| Crystal | Space group | Case | Method | Remark | Result |
|---|---|---|---|---|---|
| monoclinic ZrO2 | P21/c | C on O's site next to Sc on Zr's site, charge 0, spin 1/2, on the O site with 3 Zr at a mean 2.09 Å, about C1 symmetry, nucleus: Zr with 6 O at 2.11 to 2.29 Å and 1 C at 2.22 Å, 2.22 Å from the atom with the most spin | hybrid DFT (HSE06) | this charge is never the stable one | N_f↑ − N_f↓ in the atom's PAW sphere 0.001 electrons |
| alpha-alumina | R3̄c | diffusion of interstitial vanadium, path: the lowest for long-range travel along one line, charge +2 | DFT (r2SCAN) | the supercell may bias an open shell's anisotropy; not checked against measurements | dE_m/dε for in-plane biaxial strain, (001) plane (ε > 0 in tension) -125 meV/%; lower limit over orientations of the slope of hopping barrier versus tensile strain, uniaxial loading along [100] -56 meV/%; upper limit over orientations of the slope of hopping barrier versus tensile strain, uniaxial loading along [100] -20 meV/% |
| SiH₂Cl₂* dissociation to SiHCl₂* and H* on the Co/Si-terminated CoSi(100) surface at a preadsorbed CH₂CHCH₂ coverage of 3.4 nm⁻² | - | surface cell area 1.17 nm² | r2SCAN+rVV10//rev-vdW-DF2 | the same calculation in rev-vdW-DF2 missed its lab check on clean surfaces' barriers; the layer rearranges into a higher form than its reference, and a lower one may exist; an adsorbed state may be short-lived; it may split as it lands; the slab's lower magnetic state isn't used | E_TS − E_IS, with the adsorbed reactant as initial state 0.24 eV |
| gas-phase dissociative ionization e⁻ + Zr(SiH3)(NMe2)3 → Zr(SiH3)(NMe2)2 + NMe2⁺ (rearranged) + 2 e⁻ | - | - | B2GP-PLYP-D3(BJ)//ωB97X-D3(BJ) | not checked against measurements | 0 K thermochemical threshold energy 9.90 eV |
| aqueous-phase reaction of HF₂⁻/NH₄⁺ with the low-k OSG model cluster Si(CH₃)₂(OH)–OSi(OH)₃ that breaks the Si–O bond | - | 3 more waters included explicitly, 1 mol dm⁻³ etchant with its components already associated, proceeds associatively | ωB97M-V/SMD//B3LYP-D4 | this method missed its lab check | gas-phase electronic energy term in the Gibbs free energy barrier ΔG‡ at 25 °C -29.2 kJ mol⁻¹; implicit solvation contribution to the free energy barrier at 25 °C 20.4 kJ mol⁻¹; contribution of the zero-point energy change to the free energy of activation at 25 °C 14.0 kJ mol⁻¹; thermal enthalpy contribution to ΔG‡ at 25 °C -7.1 kJ mol⁻¹; entropy correction (-TΔS) to the Gibbs activation energy at 25 °C 70.5 kJ mol⁻¹ |
| cubic carbon | Fd3̄m | Si–Al defect pair (Si_{C}–Al_{C}), charge +1, atom: Al with 9 C at 1.78 to 2.17 Å and 1 Si at 2.22 Å, part of the defect | PBEsol ΔSCF on r2SCAN geometries | such values missed their lab check, which had only other elements; one k-point can split like atoms by about 0.3 eV | Al 2p core-level binding energy shift relative to substitutional Al on the C site in charge state -1 5.08 eV |
| cubic rhodium silicide | P2₁3 | isolated [111] nanowire with a diameter of 1.3 nm, made, 84 atoms per unit cell, composition Rh₄₂Si₄₂ | RPBE on rescaled r2SCAN geometries | not checked against measurements; partly reconstructed from the ideal cut | energy per atom relative to the bulk crystal at 0 K 0.418 eV atom⁻¹; effective surface energy γ_eff at 0 K (excess energy per nominal area) 1.66 J m-2 |
| HfO2 | Pca21 | Y on Hf's site next to Y on Hf's site, in its lowest form at each charge | DFT (r2SCAN) | the pair may not be bound; its two charges lie on unlike sites or axes; one charge would lose its carrier to a band; not checked against measurements | (2-/0) defect level above the top of the valence band -0.04 eV; dε(0/-2)/dP, referenced to the VBM -10 meV/GPa; pressure coefficient of the (0/-2) transition level relative to the conduction band, as depth below the CBM 21 meV/GPa |
| Mn2 cluster adsorbed on Si(111) with 1 ML H (H to top Si atom ratio of 1:1) | - | lowest-energy structure found, surface reactions included | HSE06+D3(BJ)//r2SCAN+rVV10 | the same calculation in r2SCAN+rVV10 missed its lab check; an atom lies within the surface; includes the cost of raising sunken adatoms to the surface; it reacts with the surface, and a lower structure may well be missing; its magnetic state differs between methods | E_b = [n E_adatom/slab − E_cluster/slab − (n − 1) E_slab]/n 0.76 eV |
| Y₂O₃ in non-crystalline form | - | one triplet O2 molecule, at one supercell's bottleneck, with a closest O–O contact of 2.18 Å and its centre 1.6 Å from the nearest atom of the empty host | PBE0-D3(BJ) on r2SCAN+rVV10 geometries | not checked against measurements; a learned potential made the glass; bonds of the glass change; the search can miss sites where the gas takes an electron or reacts; for the intact gas, which may also react with the glass; the gas reacts beyond the saddle; counted from a lower form of the glass; the gas is partly an ion, which semilocal DFT favours; some of the gas's spin passes to the glass; one of the path's saddles is unconfirmed, so the barrier may be too low; a lower path may be missing | E_a for permeation (highest transition state on the easiest route through the glass vs. the free gas) 2.99 eV; E_TS − E_min for diffusion (TS: highest point of the easiest path through the glass, min: lowest-energy site) 2.20 eV |
| H adsorbed on clean cubic TaN(100), coverage 5.2 nm⁻² | - | 0.77 nm² surface cell | r2SCAN+rVV10 | r2SCAN+rVV10's magnetism here may be an artefact; the slab may be too thin; the starting surface has a lower form | mean Bader charge of added H bonded to 1 Ta -0.46 e; mean length of the H-Ta bonds formed by added H with Ta coordination number 1 1.783 angstrom |
| trigonal tantalum hemicarbide | P3̄m1 | Li interstitial (Liᵢ) | RPBE on r2SCAN geometries | not checked against measurements | heat of solution of Li from bulk lithium 3.57 eV |
| clean Mo(100) + 5.1 F/nm² | - | recoil ejection of F from the surface, PKA: outermost F with 2 F–Mo bonds to the surface, direction: outward normal, cell: 0.79 nm², temperature: 0 K | RPBE on r2SCAN geometries | the same calculation in r2SCAN missed its lab check on differences between elements' cohesive energies | frozen-geometry removal energy E_rem of neutral F 5.24 eV |
| HZO | Pc | Sc–Sc defect pair (Sc_{Hf}–Sc_{Hf}), polar orthorhombic phase, Hf and Zr in alternate (001) planes, charge -1, spin 1/2, about C1 symmetry, nucleus: Sc with 7 O at 2.06 to 2.30 Å, part of the defect, 2.25 Å from the atom with the most spin | r2SCAN on HSE06 geometries | this charge is never the stable one | local spin population from Voronoi analysis -0.011 electrons |
| neutral hydrolysis in water of the Ti–O bond in the Ti silicate cluster model Ti(OSiH₃)₂(OH)–OSiH₃ | - | pure-water hydrolysis, 3 explicit water molecules added | LC-ωPBE-D3(BJ)/SMD//B3LYP-D4 | this method missed its lab check; the metal has fewer neighbors than in many solids, so may react far more easily than its film; the metal may hold too few waters; ωB97M-V's barriers on metals are below measured ones; forms with a further bridge, which can be much lower, were left out | overall free-energy barrier ΔG‡ (25 °C, largest climb from the reactants or any earlier minimum) 52.1 kJ mol⁻¹; log10 k (Eyring, per bond, k in s⁻¹, 25 °C, pure water) 3.7 |
| cubic iridium | Fm3̄m | isolated [111] nanowire with a diameter of 1.52 nm, made, 85 atoms per unit cell | PBEsol on rescaled r2SCAN geometries | not checked against measurements | energy per atom relative to the bulk crystal at 0 K 0.797 eV atom⁻¹; effective surface energy γ_eff at 0 K (excess energy per nominal area) 3.44 J m-2 |
| Si2CN4 | Aea2 | Li on Si's site, with the pure elements as reservoirs | r2SCAN with HSE06 band edges + a polaron self-interaction correction | not checked against measurements | formation energy with the Fermi level at midgap 4.48 eV; most stable charge state with the Fermi level at midgap -2 e |
| Si-Ge bond oxidation of the SiGe model cluster SiH₂(OH)-GeH₃ by aqueous peroxyacetic acid/HF | - | 1 mol dm⁻³ preassociated etchant, 3 further water molecules treated explicitly, oxidation in more than one elementary step | r2SCAN-D4/SMD//B3LYP-D4 | this method missed its lab check; the change with temperature is unreliable; ωB97M-V's barriers for Ge and SiGe are far above those from measured etch rates | log10 of the reaction rate per bond in 1/s from the Eyring equation at 80 °C with the preassociated etchant complex at 1 M 1.8 |
| the reaction SiH3Cl* → SiH2Cl* + H* on Si-terminated IrSi(011) (axes b < a < c) precovered with 19.1 Ir per nm² | - | 1.57 nm² cell | RPBE//rev-vdW-DF2 | the saddle is mainly another motion than the bond's breaking; the clean surface's value is doubtful | difference in gas-referenced transition-state energy between the covered and clean surfaces (covered − clean) -0.06 eV |
| CH₂C(C)CH₂* → CH₂C(C)CH* + H* on the Al-terminated D0₂₃ ZrAl₃(110) surface | - | - | harmonic transition-state theory on RPBE//rev-vdW-DF2 | - | decadic logarithm of the forward rate coefficient in s⁻¹ at 200 °C -1.8; decadic logarithm of the forward rate coefficient in s⁻¹ at 300 °C 0.8; decadic logarithm of the forward rate coefficient in s⁻¹ at 400 °C 2.6; 300 °C reverse rate constant per site at unit coverages, log10(k/s⁻¹) 0.7 |
| SiH3N(CH3)2 adsorbed on Ni/Si-terminated NiSi(111) precovered with 1.9 (EtCp) per nm² | - | 1.54 nm² cell | rev-vdW-DF2 | - | Bader net charge Q_ads -0.06 e; adsorption-induced work function change -0.33 eV; highest harmonic vibrational frequency of the adsorbate 3072 cm^-1 |
| a Mo vacancy near the interface of amorphous HfO2 on monolayer MoS2 | - | 3.1 Å into the monolayer MoS2 from interface 2, at a site bonded to 6 S | HISS | one site in one model; not converged with the cell's size; a broken-symmetry spin state; the same calculation in HSE06 missed its lab check | ε(+4/+3) − E_VBM (monolayer MoS₂) 0.30 eV; ε(+3/+2) − E_VBM (monolayer MoS₂) 0.69 eV |
| gaseous ReF5 | - | name: rhenium pentafluoride | binary-encounter-Bethe (BEB) theory on G0W0 levels//ωB97X-D3(BJ) | not checked against measurements | Maxwellian-averaged ionization rate coefficient at an electron temperature of 2 eV 5.6e-17 m³/s; Maxwellian-averaged ionization rate coefficient at an electron temperature of 3 eV 6.5e-16 m³/s; Maxwellian-averaged ionization rate coefficient at an electron temperature of 5 eV 6.2e-15 m³/s; Maxwellian-averaged ionization rate coefficient at an electron temperature of 10 eV 4.5e-14 m³/s |
| wurtzite zinc oxide | - | vacancy–Ag defect pair (V_{Zn}–Ag_{Zn}), charge +1, spin 1, about C1 symmetry, nucleus: Zn with 4 O at 1.94 to 2.02 Å, 3.97 Å from the atom with the most spin | r2SCAN on HSE06 geometries | the ground state is unsure; the isotropic part lacks core polarization | a_iso(⁶⁷Zn) -10.5 MHz; ⁶⁷Zn anisotropic hyperfine constant b (A∥ = a + 2b) -1.26 MHz |
| Rh(acac)(CO)* → Rh(CO)* + acac* on Rh(100) | - | acac: acetylacetonate | harmonic transition-state theory on optB88-vdW//rev-vdW-DF2 | the same calculation in rev-vdW-DF2 missed its lab check on barriers | decadic logarithm of the forward rate coefficient in s⁻¹ at 200 °C 3.9; decadic logarithm of the forward rate coefficient in s⁻¹ at 300 °C 5.5; decadic logarithm of the forward rate coefficient in s⁻¹ at 400 °C 6.6; 300 °C reverse rate constant per site at unit coverages, log10(k/s⁻¹) 8.7 |
| Ru at the coincidence-site interface formed by Ir(111) and wurtzite-type AlN(0001̄) with N termination | - | 0.77 nm² of interface per solute atom, surface cell ratio 4:3, relative rotation 30°, residual AlN strain 1% / 1% | RPBE | not checked against measurements; an idealized interface, with no sites tried inside the AlN | energy change on moving the solute from a substitutional site in bulk Ir to the most stable segregation site 0.04 eV |
| deposition of W(s) from WBr₅(g) and 5/2 H₂O(g), releasing 5/4 O₂(g) and 5 HBr(g) | - | - | ωB97M-V with measured sublimation enthalpies | this method missed its lab check | ΔH_298K for the reaction 5.99 eV |
| trigonal Al₃Cu₂ | P3̄m1 | vacancy–C defect pair (V_{Al}–Cᵢ), vacancy at the 1a Wyckoff position of Al | DFT (r2SCAN) | only metastable, as the same atoms are lower as a pair | relaxation volume V_rel calculated with a supercell of 180 lattice sites 7.4 Å3; shortest defect–Al distance 1.89 angstrom; offset of the C atom from the centre of the vacant lattice site 2.35 angstrom; Bader net charge of the carbon atom forming the defect -2.43 e |
| gaseous Cu(nacnac)(CNMe)⁻ | - | doublet, anion of: (N,N'-dimethyl-2,4-pentanediiminato)(methyl isocyanide)copper | ωB97X-D3(BJ) | the ion is at best metastable | zero-point vibrational energy 6.488 eV |
| zinc-blende GaAs | F-43m | Ga on As's site next to a vacancy of As, charge 0, spin 1/2, about C1 symmetry, nucleus: Ga with 4 Ga at 2.41 to 2.58 Å, part of the defect and with the most spin | hybrid DFT (HSE06) | the isotropic part lacks core polarization | principal value of A(⁶⁹Ga) closest to zero 88.7 MHz; ⁶⁹Ga principal hyperfine coupling constant (second largest in magnitude) -126 MHz; ⁶⁹Ga principal hyperfine coupling constant (largest in magnitude) -133 MHz |
| S diffusion along the coincidence interface of Ru(0001) with N-terminated TiN(111) | - | matched at 16:13 surface cells, rotated by 13.9°, TiN strained by 0.3% and 0.3% | DFT-PBEsol | the same calculation in r2SCAN missed its lab check; an idealized interface | segregation energy, E_seg, with respect to the most stable bulk site in Ru (negative for attraction) -1.71 eV |
| cubic BeCu(1 1 1) surface | Pm3̄m | Cu atom 1.35 Å beneath the outermost atom of a slab with a stepped cut, thickness 15.4 Å, in-plane cell 3.78 Å × 6.54 Å | DFT (r2SCAN) | - | QTAIM atomic charge -1.84 e; minimum Cu-Be distance 2.259 angstrom |